DFT results

## fluorinated α-Al2O3(0001) with 15.3×10¹⁴ F/cm², reaction Al* + F* + SiCl4(g) → AlCl* + SiFCl3(g) at a top Al atom (originally bonded to 3 O and 3 F), simulation cell with a 1.37 nm² cross-section parallel to the surface
HSE06-D3(BJ)//r²SCAN+rVV10 results
remark: not checked against measurements
reaction energy of ligand uptake: 0.52 eV

## unmodified (-111) face of monoclinic-phase HfO2, reaction Hf* + Htfac(g) → Hf(tfac)* + H* (on O) (tfac = trifluoroacetylacetonate) at a top Hf atom (originally bonded to 6 O), simulation cell with a 1.31 nm² cross-section parallel to the surface
HSE06-D3(BJ)//r²SCAN+rVV10 results
remark: not checked against measurements
reaction energy of ligand uptake: -2.91 eV